Simulation summary

silicon carbide (SiC) (F-43m), uniaxial tension along [100] superimposed on a constant hydrostatic pressure of 8 GPa, other stress components relaxed, stress and strain relative to the hydrostatic state; r2SCAN; strain enthalpy (at 15% tensile strain) 268.0 meV/atom; strain enthalpy (at 17.5% tensile strain) 364.7 meV/atom; strain enthalpy (at 20% tensile strain) 474.9 meV/atom; strain enthalpy (at 22.5% tensile strain) 597.9 meV/atom; strain enthalpy (at 25% tensile strain) 732.4 meV/atom; strain enthalpy (at 27.5% tensile strain) 877.3 meV/atom
tungsten carbide (WC) (P-6m2), structure type WC, [2-1-10] tensile test at a constant 4 GPa confining pressure, otherwise relaxed, stress and strain zeroed after hydrostatic loading; r2SCAN; strain enthalpy (at 30% tensile strain) 924.0 meV/atom